DFT results

Formula  Space group  Case  Theory  Remark  Maximum zone-center phonon frequency (no LO-TO splitting) [cm-1]
InV2  I4/mmm  (001) biaxial strain, ε = -3%  N12  without LO-TO splitting  305